Calculated properties

crystal  space group  method  result
Ag1 Al4 La2 Si3  P-4m2  r2SCAN meta-GGA  interband ε2 (3 eV) 18; interband ε2 (5 eV) 7.2
Ag4 Sc1 Sn1  P6/mmm  r2SCAN meta-GGA  interband ε2 (0.5 eV) 46; interband ε2 (0.75 eV) 44; interband ε2 (1 eV) 41; interband ε2 (1.25 eV) 46; interband ε2 (1.5 eV) 24; interband ε2 (2 eV) 15
Ba6 Bi3 O2  I4/mmm  r2SCAN+rVV10  interband ε2 (0.5 eV) 17; interband ε2 (0.75 eV) 4.6; interband ε2 (1 eV) 1.9; interband ε2 (1.25 eV) 0.81; interband ε2 (1.5 eV) 0.27; interband ε2 (2 eV) 2.7
Y4TaN5  I4  r2SCAN meta-GGA  interband ε2 (0.5 eV) 43; interband ε2 (0.75 eV) 13; interband ε2 (1 eV) 5.1; interband ε2 (1.25 eV) 3.1; interband ε2 (1.5 eV) 2.3; interband ε2 (2 eV) 1.2